We ran r2SCAN on Na2Nb2(P2O7)3 (P6_3/m, #176) (remark: without LO-TO splitting) and found that its highest optical phonon frequency at Γ is 1331 cm-1.
We ran r2SCAN+rVV10 on KLiP2O6 (P21/c) (remark: without LO-TO splitting) and found that its highest optical phonon frequency at Γ is 1306 cm-1.
When La2BeO4 (P21/c) is calculated with r2SCAN (remark: without LO-TO splitting), the highest optical phonon frequency at Γ is 818 cm-1.
We ran r2SCAN+rVV10 on Li2BiCuCl6 (R3) (remark: without LO-TO splitting) and found that its highest optical phonon frequency at Γ is 274 cm-1.
When RbBO2 (Fd-3m, #227) is calculated with r2SCAN (remark: without LO-TO splitting), the highest optical phonon frequency at Γ is 985 cm-1.
We ran r2SCAN on Be2SiSe4 (I-4) (remark: without LO-TO splitting) and found that its highest optical phonon frequency at Γ is 550 cm-1.
When spinel Y2CdSe4 is calculated with r2SCAN+rVV10 (remark: without LO-TO splitting), the highest optical phonon frequency at Γ is 238 cm-1.
When LiMgN (F-43m, #216) is calculated with r2SCAN (remark: without LO-TO splitting), the highest optical phonon frequency at Γ is 498 cm-1.